Simulation summary

Crystal  System  Theory  Remark  Mean bond length of O bound to 2 cations (at the surface) [Å]  Mean Bader charge of O bound to 2 cations (at the surface) [e]  Mean bond length of O bound to 4 cations (at the surface) [Å]  Mean Bader charge of O bound to 4 cations (at the surface) [e]
t-HfO2 (110) slab in vacuum (P42/nmc, 4 cation layers)  3.6 × 3.6 × 5.2 Å cell setting, bare surfaces, lateral lattice parameters relaxed under symmetry constraints, areas from the unrelaxed slab  r2SCAN+rVV10  not checked against measurements; keeps its phase only while its symmetry is held  2.02  -1.27  2.22  -1.32